Calculated properties

When the (100) surface of α-cristobalite SiO2 (P41212) (7.6 Å film) is calculated with PBE, the ionization energy is 7.8 eV. Measurements on SiO2 (amorphous) find an ionisation energy of 9.4 eV.

We ran PBEsol+D3(BJ)+SOC on a nanosheet of CdI2-type SnSe₂ (4L) and found that its ionization energy is 5.8 eV.

When a nanosheet of orthorhombic ordered W₀.₅Mo₀.₅Se₂ (#51) (3L) is calculated with HSEsol, the ionization energy is 5.4 eV.

We ran LDA on a nanosheet of GeCrTe₃ and found that its ionization energy is 5.0 eV.

When the (112̄0) surface plane of rhombohedral ordered In₀.₅Al₀.₅P₀.₅Sb₀.₅ (#160) (film 10.7 angstroms in thickness) is calculated with LDA, the ionization energy is 5.2 eV.

We ran r²SCAN+rVV10 on a nanosheet of rhombohedral GeSb₂Te₄ (#160) (thickness 1 layer) (remark: doubtful) and found that its ionization energy is 4.7 eV.

We ran PW91 on the (001) surface plane of arsenopyrite FeAsS (film 5.3 angstroms in thickness) (remark: doubtful) and found that its ionization energy is 4.8 eV.

We ran PBE+D3(BJ) on a sheet of WSSe (R3m) (3 layers) (remark: doubtful) and found that its ionization energy is 3.7 eV.

When the (110) surface plane of orthorhombic SiCO₄ (#20) (film 13.5 angstroms in thickness) is calculated with r2SCAN, the ionization energy is 9.1 eV.

We ran LDA on a nanosheet of monoclinic BiSbS₃ (#11) (thickness 1 layer) and found that its ionization energy is 6.0 eV.

We ran HSEsol on the (110) surface plane of thorite (ThSiO₄) (film 7.6 angstroms in thickness) and found that its ionization energy is 8.1 eV.

When the (110) surface plane of 3C-SiC (#216) (hydrogen-terminated film, 10.8 Å thick) is calculated with PBEsol, the ionization energy is 5.1 eV.

When a nanosheet of GeYSbTe₄ is calculated with r2SCAN (remark: doubtful), the ionization energy is 3.6 eV.

We ran PBEsol on a (100) slab of RbC₂N₃ (about 9 Å thick, with phosphorus in place of the outermost nitrogen) and found that its ionization energy is 5.2 eV.

We ran r2SCAN on the (11-20) surface of MgIn2HfO6 (P-3m1) (5.2 Å film) and found that its ionization energy is 5.7 eV.

When the (110) surface plane of rock-salt MgO (film 9.0 angstroms in thickness) is calculated with PBE+D3(BJ), the ionization energy is 4.7 eV. As measured, MgO (Fm-3m) has an ionisation energy of 6.7 eV (MIES).